First-principles data

| Crystal | System | Method | Quadrupole coupling eQVzz/h of ⁶⁷Zn [MHz] | Field-gradient asymmetry η | Net spin on the atom (in its Voronoi cell) [electrons] |
|---|---|---|---|---|---|
| wurtzite ZnO | defect pair of Al at the Zn position and Cu at the Zn position, charge +1, spin 1/2, about Cs symmetry, nucleus: Zn with 4 O at 1.96 to 1.97 Å, 3.28 Å from the atom with the most spin, mean of 2 alike | HSE06 | 2.51 | 0.89 | -0.001 |